Simulation summary

amorphous Ga-Zn oxide (Ga:Zn = 1:2), Zn atom (bonded to 4 O; 3.36 Å from the defect) at an O vacancy holding one H (charge +1; as H on metal; the missing O was bonded to 1 Ga and 2 Zn; nearest metals Ga at 1.7 Å, Zn at 2.0 Å, Zn at 2.1 Å, Ga at 3.0 Å and Zn at 3.4 Å); DFT-r2SCAN (remark: not checked against measurements; a learned potential made the glass; without the cell's charged background, about 0.2 eV higher per unit of positive charge; with the core hole its sign may differ); Zn 1s BE shift (initial state only) vs. mean Zn BE of the defect-free film 0.10 eV; initial-state Zn 1s core-level binding energy shift relative to the same atom in the defect-free structure 0.02 eV
amorphous indium zinc oxide with an atomic In:Zn ratio of 1:5, Zn atom (bonded to 5 O; to 4 O without the defect; 3.68 Å from the defect) at an O vacancy (charge +2; the missing O was bonded to 1 In and 3 Zn; nearest metals Zn at 2.4 Å, Zn at 2.5 Å, Zn at 2.7 Å, Zn at 3.1 Å and In at 3.1 Å); DFT-r2SCAN (remark: not checked against measurements; a learned potential made the glass; includes a lasting rearrangement of the glass; without the cell's charged background, about 0.2 eV higher per unit of positive charge; with the core hole its sign may differ); Zn 1s BE shift (initial state only) vs. mean Zn BE of the defect-free film -0.12 eV; initial-state Zn 1s core-level binding energy shift relative to the same atom in the defect-free structure 0.00 eV